{"compound": "In2Ga2SSe3", "space_group": "P3m1", "method": "HSEsol", "calculated band gap E_g [eV]": 1.28}
{"compound": "Pd4CaBaP4", "space_group": "I4/mmm, no. 139", "method": "DFT (PBEsol)", "calculated band gap E_g [eV]": 0.00}